DFT results

## η2-CuAl [C2/m], (010) surface
RPBE results
remark: on (010), nearest to Al, at a higher saddle than the lowest, with the bond at 1.18 Å
transition-state energy for splitting N2 in RPBE: 1.34 eV

## rhombohedral Ti4C3P [R-3m], (01-18) face
RPBE results
remark: on (01−18), next to C and Ti, at a higher saddle than the lowest, with the bond at 1.30 Å
transition-state energy for splitting N2 in RPBE: 2.427 eV

## orthorhombic ordered Hf1.5Ti0.5N [Amm2], (001) face
RPBE results
remark: on the Ti side of (001), next to Hf and Ti, at a higher saddle than the lowest, with the bond at 1.85 Å
transition-state energy for splitting N2 in RPBE: -0.95 eV

## tetragonal Zr4AlSi [I422], (101) face
RPBE results
remark: on the first side of (101), next to Zr, at a higher saddle than the lowest, with the bond at 1.85 Å
transition-state energy for splitting N2 in RPBE: -1.902 eV

## orthorhombic ScHf3Si4 [Pmm2], (001) face
RPBE results
remark: on the Sc side of (001), next to Sc and Si, at a higher saddle than the lowest, with the bond at 1.32 Å
transition-state energy for splitting N2 in RPBE: 0.486 eV

## rhombohedral Ca3Ag2Al7 [R-3m], (0001) face
RPBE results
remark: on (0001), next to Al and Ca, at a higher saddle than the lowest, with the bond at 1.27 Å
transition-state energy for splitting N2 in RPBE: 0.394 eV